First-principles data

hexagonal lanthanum(III) oxide (P-3m1, #164), (Si(La) + V(O)) complex, charge 0, spin 1/2, on the O site with 4 La at a mean 2.39 Å, about Cs symmetry, nucleus: La with 6 O at 2.38 to 2.76 Å, with the most spin, mean of 2 alike | HSE06 (remark: hardly checked against measurements for such a metal; this charge is never the stable one; the orbital term is left out, and may be large; the isotropic part lacks core polarization) | isotropic part of the ¹³⁹La hyperfine tensor: 120 MHz | axial component T of the ¹³⁹La A-tensor (A∥ = a_iso + 2T): 17.2 MHz